## CoRuO4 [I41md]
r2SCAN+U results
modulus of the ruthenium nuclear quadrupole coupling e²Qq/h: 167 MHz
highest NQR transition frequency for Ru: 44.9 MHz

## BiCl3 [P-31m]
r2SCAN+rVV10 results
modulus of the chlorine nuclear quadrupole coupling e²Qq/h: 20.6 MHz
highest NQR transition frequency for Cl: 10.3 MHz

## BaVTeO6 [P-31c]
r²SCAN results
modulus of the oxygen nuclear quadrupole coupling e²Qq/h: 5.27 MHz
highest NQR transition frequency for O: 1.56 MHz

## BaBi2As2 [#166]
r2SCAN+rVV10 results
modulus of the bismuth nuclear quadrupole coupling e²Qq/h: 478 MHz
highest NQR transition frequency for Bi: 79.7 MHz
arsenic electric field gradient (Vzz): -17.3 ×10²¹ V/m²
As-site field-gradient asymmetry parameter: 0.00
modulus of the arsenic nuclear quadrupole coupling e²Qq/h: 130 MHz
highest NQR transition frequency for As: 64.9 MHz

## K2Li2PdO4 [#12]
r²SCAN results
modulus of the lithium nuclear quadrupole coupling e²Qq/h: 0.201 MHz
highest NQR transition frequency for Li: 0.101 MHz

## Ca5Mg2Ga2 [Cmce]
r²SCAN results
modulus of the gallium nuclear quadrupole coupling e²Qq/h: 31.9 MHz
highest NQR transition frequency for Ga: 16.1 MHz

## Al(NH3)2F3 [C2/m]
r2SCAN+rVV10 results
modulus of the nitrogen nuclear quadrupole coupling e²Qq/h: 2.60 MHz
highest NQR transition frequency for N: 2.04 MHz

## Li2CaZrCl8 [#2]
r2SCAN+rVV10 results
modulus of the calcium nuclear quadrupole coupling e²Qq/h: 2.86 MHz
highest NQR transition frequency for Ca: 0.566 MHz
zirconium electric field gradient (Vzz): 6.84 ×10²¹ V/m²
Zr-site field-gradient asymmetry parameter: 0.57
modulus of the zirconium nuclear quadrupole coupling e²Qq/h: 29.1 MHz
highest NQR transition frequency for Zr: 8.26 MHz

## Na2TiV2S6 [#12]
r²SCAN results
modulus of the titanium nuclear quadrupole coupling e²Qq/h: 15.2 MHz
highest NQR transition frequency for Ti: 3.22 MHz
vanadium electric field gradient (Vzz): -2.57 ×10²¹ V/m²
V-site field-gradient asymmetry parameter: 0.56
modulus of the vanadium nuclear quadrupole coupling e²Qq/h: 3.23 MHz
highest NQR transition frequency for V: 0.670 MHz

## BiZrO4 [Cmmm]
r²SCAN results
modulus of the zirconium nuclear quadrupole coupling e²Qq/h: 41.5 MHz
highest NQR transition frequency for Zr: 12.2 MHz

## C11H15ClN4O [#2]
r2SCAN+rVV10 results
modulus of the chlorine nuclear quadrupole coupling e²Qq/h: 67.4 MHz
highest NQR transition frequency for Cl: 33.8 MHz

## Ba2Pd6InP [#166]
r²SCAN results
modulus of the indium nuclear quadrupole coupling e²Qq/h: 538 MHz
highest NQR transition frequency for In: 89.7 MHz
phosphorus electric field gradient (Vzz): 2.42 ×10²¹ V/m²
P-site field-gradient asymmetry parameter: 0.00